DFT results

According to r2SCAN, the bound Ar–vacancy pair, with the vacancy on the Ti site, in Ti2AlC in No. 194 (remark: not checked against measurements; the lone vacancy reconstructs, with one Al atom moved from its own site to a site of Ti) has a log10 of the vacancies per host atom needed to trap half of the Ar (100 °C) of -52.7, a log10 of the vacancies per host atom needed to trap half of the Ar (400 °C) of -29.7 and a log10 of the vacancies per host atom needed to trap half of the Ar (800 °C) of -19.0.
According to r2SCAN, the bound Ar–vacancy pair, with the vacancy on the O site, in RuO2 in No. 136 (remark: not checked against measurements; run without spin, though r2SCAN would give the crystal moments; the small cell strains the interstitial, raising its energy) has a log10 of the vacancies per host atom needed to trap half of the Ar (100 °C) of -76.3, a log10 of the vacancies per host atom needed to trap half of the Ar (400 °C) of -42.3 and a log10 of the vacancies per host atom needed to trap half of the Ar (800 °C) of -26.6.
At the r²SCAN+rVV10 on rescaled r²SCAN geometries level, the bound vacancy–argon pair in Al in No. 225 (remark: not checked against measurements; the small cell strains the interstitial, raising its energy) shows a log10 of the vacancies per host atom needed to trap half of the Ar (100 °C) of -51.0, a log10 of the vacancies per host atom needed to trap half of the Ar (400 °C) of -27.8 and a log10 of the vacancies per host atom needed to trap half of the Ar (800 °C) of -17.1.